DFT-HSE06 run on BiPbCs (space group Cmc2₁) finished: calculated direct band gap = 0.61 eV
r2SCANh run on CoF₃ (cobalt trifluoride) (space group C222₁) finished: calculated direct band gap = 3.07 eV, mass per unit volume = 4.29 g cm⁻³ [experiment: CoF3 (hexagonal, R-3c): density = 3.88 g/cm³]
DFT-PBE run on ordered Ba₀.₅Ca₀.₅O (space group P6₃/mmc) finished: calculated direct band gap = 3.16 eV
DFT-HSE06 run on PdCs₂C₂ (space group P3̄m1) finished: calculated direct band gap = 2.61 eV